interstitial H in amorphous InGaZnO4 (cooled at 3 K/ps) (charge +1, as a hydroxyl whose O is bonded to Zn at 2.05 Å, Zn at 2.08 Å, In at 2.34 Å, with the next O 2.37 Å from H) was studied in DFT (r2SCAN) (remark: a learned potential made the glass; this method's wavenumbers just missed their lab check), where its ν_O-H (harmonic) equals 3632 1/cm, its O–H bond length equals 0.973 angstrom and its Bader net charge on hydrogen equals 0.58 e.